{"compound": "the gas-phase dissociative electron attachment e⁻ + MoCpCl(CO)3 → MoCl(CO)3 + Cp⁻", "method": "B2GP-PLYP-D3(BJ)//ωB97X-D3(BJ)", "remark": "not checked against measurements", "0 K thermochemical threshold energy [eV]": 1.82}
{"compound": "zinc-blende aluminum phosphide", "space_group": "F4̄3m, #216", "system": "P vacancy, charge +3, no free-carrier scattering", "method": "r2SCAN + T-matrix and Boltzmann transport", "remark": "this method missed its lab check on dopants that give free carriers; the defect's scattering is probably a little low; a lower structure may have been missed; this charge state may not be the stable one", "defect concentration at which κ_latt(300 K) is 10% below its defect-free value [per cm³]": 3.4e+18, "defect concentration at which κ_latt(300 K) is 50% below its defect-free value [per cm³]": 4.2e+19}
{"compound": "OH-terminated disordered RuO₂ layer on Ru(0001) at 3.8 OH/nm², modelling native ruthenium oxide", "system": "reaction WF6 → WF5* + F* (with further changes of bonds), 1.57 nm² cell, gas at 10 Pa", "method": "transition-state theory on optB88-vdW//r2SCAN+rVV10", "remark": "r2SCAN+rVV10 missed its lab check on sticking probabilities; includes a rearrangement of the surface; its electronic state is in doubt; one patch of a glass that a learned potential made", "Arrhenius activation energy of the surface reaction starting from the adsorbed state at 250 °C [eV]": 0.51, "log10 of the first-order rate constant for reaction of the adsorbed species, in s⁻¹, at 250 °C": 8.5, "log10 of the gross forward rate per site in s⁻¹ at 250 °C, not corrected for the reverse reaction": 3.6}
{"compound": "Cu + Br system (two neutral atoms in free space)", "system": "lowest electronic state found, head-on collision, by centre-of-mass energy", "method": "scalar-relativistic Hartree-Fock", "remark": "not checked against measurements", "minimum approach distance at an energy of 1 eV [Å]": 1.746, "minimum approach distance at an energy of 3 eV [Å]": 1.654, "minimum approach distance at an energy of 10 eV [Å]": 1.476, "minimum approach distance at an energy of 30 eV [Å]": 1.258, "minimum approach distance at an energy of 100 eV [Å]": 1.004, "minimum approach distance at an energy of 300 eV [Å]": 0.798}
{"compound": "decomposition of surface-bound MoF₆ to surface-bound MoF₅ and F on Mo(110) with 10.7 coadsorbed Si atoms per nm²", "system": "1.12 nm² cell", "method": "RPBE//rev-vdW-DF2", "remark": "the surface itself rearranges; only an estimate, as no saddle converged; the clean surface's value is doubtful; further bonds break past the saddle; the top lies below the separated reactants or products", "TS energy shift, covered minus clean surface, gas-referenced [eV]": -0.14}
{"compound": "polar Pca2₁ phase of Hf₀.₅Zr₀.₅O₂ with 6.25 cat.% B and compensating vacancies on 1.56% of O sites", "system": "stress-free, one quasi-random Hf15Zr15B2O63 cell, single domain, axis 1 the long one and 3 along the polarization as counted from fluorite", "method": "r2SCAN+rVV10", "remark": "not checked against measurements; uncertain, as one strain is very soft", "piezoelectric strain constant d33 [pm/V]": -2.2, "piezoelectric strain constant d31 [pm/V]": -1.4, "piezoelectric strain constant d32 [pm/V]": -2.0, "piezoelectric strain constant d15 [pm/V]": -0.9, "piezoelectric strain constant d24 [pm/V]": 7.8}
{"compound": "Ge(111):F", "system": "reaction H2(g) + F* → H* + HF(g) (exchange with a surface group; the two bonds swap partners) at a surface Ge atom, 1.25 nm² cell", "method": "HSE06-D3(BJ)//r2SCAN+rVV10 with a CCSD(T) cluster correction", "remark": "not checked against measurements", "adsorption energy prior to reaction, negative for binding [eV]": -0.05, "E_rxn (separated products vs. separated reactants) [eV]": -0.03}
{"compound": "an isolated pair of neutral P and Zn atoms", "system": "lowest electronic state found, head-on collision, by centre-of-mass energy", "method": "scalar-relativistic LDA", "remark": "not checked against measurements", "minimum approach distance at an energy of 1000 eV [Å]": 0.4762, "minimum approach distance at an energy of 3000 eV [Å]": 0.3184}